- EuY3S6 (space group P21/m): r2SCAN meta-GGA first-neighbor distance r(Y–S) 2.68 Å, first-neighbor distance r(Eu–S) 2.89 Å
- Li4CuNpO6 (space group C2): r2SCAN meta-GGA first-neighbor distance r(Cu–O) 1.96 Å, first-neighbor distance r(Np–O) 1.98 Å, first-neighbor distance r(Li–O) 2.05 Å
- Na2PbBiCl8 (space group P2/m): r2SCAN+rVV10 first-neighbor distance r(Bi–Cl) 2.65 Å, first-neighbor distance r(Pb–Cl) 2.66 Å, first-neighbor distance r(Na–Cl) 2.69 Å
- CaHfCu2 (space group P4/mmm): r2SCAN meta-GGA nearest-neighbour Cu–Cu distance 2.70 Å, first-neighbor distance r(Hf–Cu) 2.72 Å, first-neighbor distance r(Ca–Cu) 3.15 Å